First-principles data

We ran r2SCAN on BaPdSi (P21/c) and found that its partial DOS of Ba 5d states at EF per eV and Ba atom is 0.35, its partial DOS of Pd 4d states at EF per eV and Pd atom is 0.17 and its partial DOS of Si 3p states at EF per eV and Si atom is 0.48.